DFT results

Q: What does ωB97M-V with measured sublimation enthalpies give for the reaction Ir(MeCp)(cod)(g) + 28 H2O(g) → Ir(s) + 14 CO2(g) + 75/2 H2(g) (cod: 1,5-cyclooctadiene) (remark: this method missed its lab check)?
A: The heat of reaction at 298 K (ΔH) is 12.12 eV.